compound, symmetry, method, result
monoclinic Cs3U2Ge2O11, "P21/c, No. 14", r²SCAN+U, electron effective mass for density of states calculations 20 m_e; effective density of states at the conduction band edge at room temperature 2.3e+21 per cm³; gap to the next-higher conduction band in the same spin channel 0.00 eV; exchange splitting between the conduction band minima of the two spin channels 0.01 eV; mdh* 22 m_e; effective density of states in the valence band at room temperature 2.7e+21 per cm³
orthorhombic Sc2TeSe2, "Immm, No. 71", r²SCAN+rVV10, electron effective mass for density of states calculations 1.0 m_e; effective density of states at the conduction band edge at room temperature 2.6e+19 per cm³; ΔE to next CB 0.19 eV; effective hole mass 0.28 m_e; mdh* 0.31 m_e; effective density of states in the valence band at room temperature 4.4e+18 per cm³
trigonal Ba2SeICl, "P3m1, No. 156", r²SCAN+rVV10, electron effective mass for density of states calculations 0.59 m_e; effective density of states at the conduction band edge at room temperature 1.1e+19 per cm³; ΔE to next CB 0.27 eV; effective hole mass 7.3 m_e; mdh* 21 m_e; effective density of states in the valence band at room temperature 2.4e+21 per cm³
orthorhombic MgTa2O6 (magnesium tantalate), "Pmn21, No. 31", r²SCAN, electron effective mass for density of states calculations 0.98 m_e; effective density of states at the conduction band edge at room temperature 2.4e+19 per cm³; ΔE to next CB 0.22 eV; effective hole mass 4.1 m_e; mdh* 5.4 m_e; effective density of states in the valence band at room temperature 3.1e+20 per cm³
LuRhF6, Fm-3m, r²SCAN, electron effective mass for density of states calculations 12 m_e; effective density of states at the conduction band edge at room temperature 1e+21 per cm³; ΔE to next CB 0.00 eV; effective hole mass 8.7 m_e; mdh* 29 m_e; effective density of states in the valence band at room temperature 4e+21 per cm³
rhombohedral Na3CoSn3S8, "R-3m, No. 166", r²SCAN, electron effective mass for density of states calculations 1.8 m_e; effective density of states at the conduction band edge at room temperature 6.2e+19 per cm³; gap to the next-higher conduction band in the same spin channel 0.11 eV; effective hole mass 2.0 m_e; mdh* 4.1 m_e; effective density of states in the valence band at room temperature 2.1e+20 per cm³
trigonal ordered Ba0.5Sr0.5AgP, "P-3m1, No. 164", r²SCAN+rVV10, electron effective mass for density of states calculations 3.1 m_e; effective density of states at the conduction band edge at room temperature 1.4e+20 per cm³; ΔE to next CB 0.34 eV; effective hole mass 0.21 m_e; mdh* 0.41 m_e; effective density of states in the valence band at room temperature 6.6e+18 per cm³
monoclinic Rb2KSn2Cl7, "C2/m, No. 12", r²SCAN+rVV10, electron effective mass for density of states calculations 2.2 m_e; effective density of states at the conduction band edge at room temperature 8.3e+19 per cm³; ΔE to next CB 0.04 eV; effective hole mass 1.3 m_e; mdh* 1.6 m_e; effective density of states in the valence band at room temperature 5.2e+19 per cm³
Rb2KGaCl6, P-3m1, r²SCAN+rVV10, electron effective mass for density of states calculations 0.67 m_e; effective density of states at the conduction band edge at room temperature 1.4e+19 per cm³; ΔE to next CB 1.70 eV; effective hole mass 3.0 m_e; mdh* 6.1 m_e; effective density of states in the valence band at room temperature 3.8e+20 per cm³
orthorhombic ZnAlVO4, "Imma, No. 74", r²SCAN+U, electron effective mass for density of states calculations 5.4 m_e; effective density of states at the conduction band edge at room temperature 3.1e+20 per cm³; gap to the next-higher conduction band in the same spin channel 0.71 eV; effective hole mass 10 m_e; mdh* 12 m_e; effective density of states in the valence band at room temperature 9.8e+20 per cm³
C14H38N4NiO10, P-1, r²SCAN+rVV10, electron effective mass for density of states calculations 17 m_e; effective density of states at the conduction band edge at room temperature 1.7e+21 per cm³; gap to the next-higher conduction band in the same spin channel 1.12 eV; exchange splitting between the conduction band minima of the two spin channels 0.00 eV; effective hole mass 16 m_e; mdh* 7.3 m_e
Rb4IrO4, I4/m, r²SCAN, electron effective mass for density of states calculations 23 m_e; effective density of states at the conduction band edge at room temperature 2.7e+21 per cm³; gap to the next-higher conduction band in the same spin channel 0.00 eV; effective hole mass 44 m_e; mdh* 19 m_e; effective density of states in the valence band at room temperature 2.1e+21 per cm³
monoclinic Na3GdBr6, "P21/c, No. 14", r²SCAN+rVV10, electron effective mass for density of states calculations 31 m_e; effective density of states at the conduction band edge at room temperature 4.3e+21 per cm³; gap to the next-higher conduction band in the same spin channel 0.00 eV; exchange splitting between the conduction band minima of the two spin channels 1.07 eV; effective hole mass 1.9 m_e; mdh* 1.5 m_e
trigonal KLiWBr6, "P-31c, No. 163", r²SCAN+U+rVV10, electron effective mass for density of states calculations 1.1 m_e; effective density of states at the conduction band edge at room temperature 3.1e+19 per cm³; gap to the next-higher conduction band in the same spin channel 0.00 eV; exchange splitting between the conduction band minima of the two spin channels 1.12 eV; effective hole mass 3.2 m_e; mdh* 3.3 m_e
rhombohedral CaGeF6, "R-3, No. 148", r²SCAN, electron effective mass for density of states calculations 0.68 m_e; effective density of states at the conduction band edge at room temperature 1.4e+19 per cm³; ΔE to next CB 2.93 eV; effective hole mass 39 m_e; mdh* 44 m_e; effective density of states in the valence band at room temperature 7.4e+21 per cm³
FeInVF6, C2, r²SCAN+U, electron effective mass for density of states calculations 17 m_e; effective density of states at the conduction band edge at room temperature 1.8e+21 per cm³; gap to the next-higher conduction band in the same spin channel 1.31 eV; mdh* 20 m_e; effective density of states in the valence band at room temperature 2.2e+21 per cm³; valence-band separation Ev1 − Ev2 within the VBM spin channel 0.22 eV